Simulation summary

Task: estimate the PBE0-D3(BJ)/SMD//B3LYP-D4 result for Si–Ge bond oxidation by peracetic acid in water (Si(GeH$_{3}$)(SiH$_{3}$)(OH)–GeH$_{3}$ cluster model of SiGe) (3 further explicit waters, etchant at 1 mol/L, an alternative to the lowest path found, one-step oxidation) (remark: this method missed its lab check; a structure keeps a stray imaginary mode; ωB97M-V's barriers for Ge and SiGe are far above those from measured etch rates).
Answer: maximum Gibbs energy rise from the reactants or any minimum to a later transition state at 25 °C 82.3 kJ/mol

Q: What does LC-ωPBE-D3(BJ)/SMD//B3LYP-D4 give for aqueous-phase OH⁻ attack cleaving the Zr–N linkage of the ZrF$_{3}$-NH$_{2}$ cluster representing an oxidized zirconium nitride surface (3 further explicit waters, etchant at 1 mol/L, hydrolysis) (remark: this method missed its lab check; the metal has fewer neighbors than in many solids, so may react far more easily than its film; the metal may hold too few waters; ωB97M-V's barriers on metals are below measured ones)?
A: The maximum Gibbs energy rise from the reactants or any minimum to a later transition state at 25 °C is 50.4 kJ/mol and the log₁₀(k$_{TST}$/s⁻¹) per bond (25 °C, [etchant] = 1 M) is 4.0.

Task: estimate the r²SCAN-D4/SMD//B3LYP-D4 result for the aqueous cleavage of the Si-H bond of Si-H on the dimer of a nine-atom cage cut from Si(100) and capped with H (a cluster model of silicon) by F⁻ with NH4⁺ (3 further explicit waters, etchant at 1 mol/L, its parts already together, associative path) (remark: this method missed its lab check).
Answer: maximum Gibbs energy rise from the reactants or any minimum to a later transition state at 25 °C 111.5 kJ/mol and decadic logarithm of the Eyring–Polanyi rate per bond in s⁻¹ at 25 °C with the pre-formed etchant complex at 1 mol dm⁻³ -6.7

Q: What does ωB97M-V/SMD//B3LYP-D4 give for the aqueous cleavage of the Si-Si bond of Si(OH)3-SiH2PH2 (a cluster model of phosphorus-doped silicon) by water (3 further explicit waters, in pure water, associative path) (remark: this method missed its lab check)?
A: The maximum Gibbs energy rise from the reactants or any minimum to a later transition state at 25 °C is 94.5 kJ/mol and the log10 of the Eyring rate constant per bond (s⁻¹) in pure water at 25 °C is -3.8.

Q: What does PBE0-D3(BJ)/SMD//B3LYP-D4 give for the aqueous cleavage of the Si-O bond of Si(OH)$_{3}$-OB(OH)$_{2}$ (a cluster model of borosilicate glass) by HF with HCl (3 further explicit waters, etchant at 1 mol/L, its parts already together, an alternative to the lowest path found, associative path) (remark: this method missed its lab check)?
A: The maximum Gibbs energy rise from the reactants or any minimum to a later transition state at 25 °C is 54.1 kJ/mol.

Task: estimate the ωB97M-V/C-PCM//B3LYP-D4 result for the scission of the Si-N bond of SiF$_{3}$-NHSiH$_{3}$ (a Si3N4 model cluster) by OH⁻ in aqueous solution (6 further explicit waters, etchant at 1 mol/L, associative path) (remark: this method missed its lab check; ωB97M-V's Si-N barriers are far below those from measured etch rates).
Answer: maximum Gibbs energy rise from the reactants or any minimum to a later transition state at 25 °C 62.4 kJ/mol and log₁₀(k$_{TST}$/s⁻¹) per bond (25 °C, [etchant] = 1 M) 1.9

Task: estimate the PBE0-D3(BJ)/SMD//B3LYP-D4 result for aqueous-phase scission of the scandium–nitrogen bond in ScCl$_{2}$(H$_{2}$O)-NHSc(OH)$_{2}$(H$_{2}$O) (a molecular model for ScN) by the OH⁻ ion (3 further explicit waters, etchant at 1 mol/L, hydrolysis) (remark: this method missed its lab check; the metal has fewer neighbors than in many solids, so may react far more easily than its film; the metal may hold too few waters; ωB97M-V's barriers on metals are below measured ones; forms with a further bridge, which can be much lower, were left out).
Answer: maximum Gibbs energy rise from the reactants or any minimum to a later transition state at 25 °C 55.8 kJ/mol and log₁₀(k$_{TST}$/s⁻¹) per bond (25 °C, [etchant] = 1 M) 3.0

Q: What does ωB97M-V/C-PCM//B3LYP-D4 give for the aqueous oxidation of the Ge-Ge bond of GeH-Ge at a corner of a ten-atom cage cut from germanium and capped with H, as on a (111) face (a cluster model of germanium) by HO2⁻ (3 further explicit waters, etchant at 1 mol/L, an alternative to the lowest path found, one-step oxidation) (remark: this method missed its lab check; probably too high, as this functional overestimates saddles with a long O-O bond; ωB97M-V's barriers for Ge and SiGe are far above those from measured etch rates)?
A: The maximum Gibbs energy rise from the reactants or any minimum to a later transition state at 25 °C is 118.8 kJ/mol.

Task: estimate the r²SCAN-D4/SMD//B3LYP-D4 result for the aqueous cleavage of the Si-O bond of Si(OSiH3)2(O⁻)-OSiH3 (a cluster model of SiO2 in an alkali) by OH⁻ (3 further explicit waters, etchant at 1 mol/L, associative path) (remark: this method missed its lab check; continuum solvation is poor at so high a charge).
Answer: maximum Gibbs energy rise from the reactants or any minimum to a later transition state at 25 °C 70.9 kJ/mol and log₁₀(k$_{TST}$/s⁻¹) per bond (25 °C, [etchant] = 1 M) 0.4

Task: estimate the ωB97M-V/C-PCM//B3LYP-D4 result for F⁻-induced Si–N bond scission in SiF$_{3}$-NHSi(NH$_{2}$)$_{3}$ (a cluster representing silicon nitride) in water (3 further explicit waters, etchant at 1 mol/L, associative path) (remark: this method missed its lab check; ωB97M-V's Si-N barriers are far below those from measured etch rates).
Answer: maximum Gibbs energy rise from the reactants or any minimum to a later transition state at 25 °C 45.9 kJ/mol and log₁₀(k$_{TST}$/s⁻¹) per bond (25 °C, [etchant] = 1 M) 4.7

Task: estimate the LC-ωPBE-D3(BJ)/SMD//B3LYP-D4 result for the cleavage of the Si–N bond of SiF$_{2}$-NH in cyclic SiF$_{2}$NH(SiH$_{2}$NH), a cluster model for silicon nitride, by aqueous OH⁻ (3 further explicit waters, etchant at 1 mol/L, associative path) (remark: this method missed its lab check; ωB97M-V's Si-N barriers are far below those from measured etch rates).
Answer: maximum Gibbs energy rise from the reactants or any minimum to a later transition state at 25 °C 42.8 kJ/mol and log₁₀(k$_{TST}$/s⁻¹) per bond (25 °C, [etchant] = 1 M) 5.3

Task: estimate the ωB97M-V/C-PCM//B3LYP-D4 result for Si-Ge bond breaking by HF(aq) plus H$_{3}$O⁺(aq) in SiGe modeled as a SiH(OH)$_{2}$-GeH$_{3}$ cluster (3 further explicit waters, etchant at 1 mol/L, its parts already together, associative path) (remark: this method missed its lab check; ωB97M-V's barriers for Ge and SiGe are far above those from measured etch rates).
Answer: maximum Gibbs energy rise from the reactants or any minimum to a later transition state at 25 °C 90.3 kJ/mol and decadic logarithm of the Eyring–Polanyi rate per bond in s⁻¹ at 25 °C with the pre-formed etchant complex at 1 mol dm⁻³ -3.0

Q: What does PBE0-D3(BJ)/SMD//B3LYP-D4 give for Si–Br bond rupture by F⁻(aq) in the post-halogen-etch silicon model cluster Si(SiH$_{3}$)$_{3}$–Br (2 further explicit waters, etchant at 1 mol/L, associative path) (remark: this method missed its lab check; rough, as its top isn't a saddle)?
A: The maximum Gibbs energy rise from the reactants or any minimum to a later transition state at 25 °C is 32.8 kJ/mol and the log₁₀(k$_{TST}$/s⁻¹) per bond (25 °C, [etchant] = 1 M) is 7.1.

Task: estimate the ωB97M-V/SMD//B3LYP-D4 result for aqueous OH⁻ etching of the Si-O bond of Si(OH)$_{3}$-OH (2 further explicit waters, etchant at 1 mol/L, associative path) (remark: this method missed its lab check).
Answer: maximum Gibbs energy rise from the reactants or any minimum to a later transition state at 25 °C 45.8 kJ/mol, log₁₀(k$_{TST}$/s⁻¹) per bond (25 °C, [etchant] = 1 M) 4.8 and per-bond log_10(k$_{TST}$/L mol⁻¹ s⁻¹) at 25 °C in the dilute limit 7.9

Task: estimate the DLPNO-CCSD(T)/CBS//B3LYP-D4 plus ωB97M-V/SMD solvation result for the wet-etch reaction in which aqueous HF$_{2}$⁻ breaks the Si-Si bond of silicon modeled as a SiH(SiH$_{3}$)$_{2}$-SiH$_{3}$ cluster (1 further explicit water, etchant at 1 mol/L, associative path) (remark: this method missed its lab check; rough, as its top isn't a saddle; with so few waters the barrier may be far off).
Answer: maximum Gibbs energy rise from the reactants or any minimum to a later transition state at 25 °C 125.9 kJ/mol and log₁₀(k$_{TST}$/s⁻¹) per bond (25 °C, [etchant] = 1 M) -9.3

Task: estimate the ωB97M-V/SMD//B3LYP-D4 result for the scission of the Si-N bond of Si(OH)$_{3}$-NHSiH$_{3}$ (a Si3N4 model cluster) by HF$_{2}$⁻ in aqueous solution (2 further explicit waters, etchant at 1 mol/L, associative path) (remark: this method missed its lab check; ωB97M-V's Si-N barriers are far below those from measured etch rates).
Answer: maximum Gibbs energy rise from the reactants or any minimum to a later transition state at 25 °C 54.4 kJ/mol, log₁₀(k$_{TST}$/s⁻¹) per bond (25 °C, [etchant] = 1 M) 3.3 and per-bond log_10(k$_{TST}$/L mol⁻¹ s⁻¹) at 25 °C in the dilute limit 3.3

Q: What does PBE0-D3(BJ)/SMD//B3LYP-D4 give for the oxidation of the Si–Ge bond in SiGe (modeled by the cluster Si(OH)$_{3}$-GeH$_{3}$) by H$_{2}$O$_{2}$ combined with NH$_{3}$ in aqueous solution (3 further explicit waters, etchant at 1 mol/L, its parts already together, multistep oxidation) (remark: this method missed its lab check; ωB97M-V's barriers for Ge and SiGe are far above those from measured etch rates)?
A: The maximum Gibbs energy rise from the reactants or any minimum to a later transition state at 25 °C is 53.7 kJ/mol and the decadic logarithm of the Eyring–Polanyi rate per bond in s⁻¹ at 25 °C with the pre-formed etchant complex at 1 mol dm⁻³ is 3.4.

Q: What does LC-ωPBE-D3(BJ)/SMD//B3LYP-D4 give for the reaction of SiH$_{3}$-SiH$_{3}$ with H2O in water breaking the Si-Si bond (Si cluster model) (6 further explicit waters, in pure water, associative path) (remark: this method missed its lab check)?
A: The maximum Gibbs energy rise from the reactants or any minimum to a later transition state at 25 °C is 130.4 kJ/mol and the log10 of the Eyring rate constant per bond (s⁻¹) in pure water at 25 °C is -10.1.

Task: estimate the ωB97M-V/SMD//B3LYP-D4 result for the aqueous cleavage of the Sn-O bond of Sn(CH3)2(OH)-OSn(OH)2CH3 (a cluster model of a tin-oxo resist) by acid hydrolysis with H3O⁺ (3 further explicit waters, etchant at 1 mol/L, hydrolysis) (remark: this method missed its lab check; rough, as its top isn't a saddle; the metal has fewer neighbors than in many solids, so may react far more easily than its film; the metal may hold too few waters; ωB97M-V's barriers on metals are below measured ones; forms with a further bridge, which can be much lower, were left out).
Answer: maximum Gibbs energy rise from the reactants or any minimum to a later transition state at 25 °C 31.6 kJ/mol and log₁₀(k$_{TST}$/s⁻¹) per bond (25 °C, [etchant] = 1 M) 7.3

Q: What does ωB97M-V/C-PCM//B3LYP-D4 give for Si–O bond scission in aqueous Si(GeH$_{3}$)$_{3}$-OH, a molecular model of SiGe, by H2O with the aid of H$_{3}$PO$_{4}$ (3 further explicit waters, etchant at 1 mol/L, an alternative to the lowest path found, direct path with no adduct) (remark: this method missed its lab check)?
A: The maximum Gibbs energy rise from the reactants or any minimum to a later transition state at 25 °C is 99.0 kJ/mol.

Q: What does ωB97M-V/C-PCM//B3LYP-D4 give for the aqueous oxidation of the Si-Sn bond of SiH3-SnH3 (a cluster model of SiGeSn) by peracetic acid (3 further explicit waters, etchant at 1 mol/L, a second alternative to the lowest path found, multistep oxidation) (remark: this method missed its lab check; rough, as a constrained structure stands in for a saddle)?
A: The maximum Gibbs energy rise from the reactants or any minimum to a later transition state at 25 °C is 117.4 kJ/mol.

Q: What does r²SCAN-D4/SMD//B3LYP-D4 give for aqueous-phase scission of the silicon–oxygen bond in Si(OH)F$_{2}$-OSiH$_{3}$ (a molecular model for SiO$_{2}$) by H$_{3}$PO$_{4}$ (2 further explicit waters, etchant at 1 mol/L, associative path) (remark: this method missed its lab check)?
A: The maximum Gibbs energy rise from the reactants or any minimum to a later transition state at 25 °C is 41.9 kJ/mol and the log₁₀(k$_{TST}$/s⁻¹) per bond (25 °C, [etchant] = 1 M) is 5.4.

Task: estimate the ωB97M-V/SMD//B3LYP-D4 result for the aqueous cleavage of the Si-O bond of Si(OH)F2-OH by F⁻ (3 further explicit waters, etchant at 1 mol/L, an alternative to the lowest path found, associative path) (remark: this method missed its lab check).
Answer: maximum Gibbs energy rise from the reactants or any minimum to a later transition state at 25 °C 91.8 kJ/mol

Q: What does ωB97M-V/SMD//B3LYP-D4 give for the Ti–O cleavage reaction TiF$_{3}$–OSi(OH)$_{3}$ + H$_{2}$O$_{2}$ in water (titanium silicate cluster model, O–O bond unbroken) (3 further explicit waters, etchant at 1 mol/L, a path on which the metal first binds the new group) (remark: this method missed its lab check; the metal has fewer neighbors than in many solids, so may react far more easily than its film; the metal may hold too few waters; ωB97M-V's barriers on metals are below measured ones; forms with a further bridge, which can be much lower, were left out)?
A: The maximum Gibbs energy rise from the reactants or any minimum to a later transition state at 25 °C is 33.8 kJ/mol and the log₁₀(k$_{TST}$/s⁻¹) per bond (25 °C, [etchant] = 1 M) is 6.9.